{"formula": "tetragonal Na2 S4 Si1 Zn1", "sg": "I4̄", "case": "at 2 GPa", "xc": "PET-MAD-S 1.6 (machine-learned potential)", "single-crystal elastic constant C11 [GPa]": 94.45, "single-crystal elastic constant C12 [GPa]": 37.07, "single-crystal elastic constant C13 [GPa]": 39.95, "single-crystal elastic constant C33 [GPa]": 37.94, "single-crystal elastic constant C44 [GPa]": 23.70}
{"formula": "Cu3Ga", "sg": "Fm-3m", "case": "on the lattice of Co3Ga", "xc": "MACE-MPA-0 (machine-learned potential)", "single-crystal elastic constant C11 [GPa]": 190.8, "single-crystal elastic constant C12 [GPa]": 196.8, "single-crystal elastic constant C44 [GPa]": 122.2}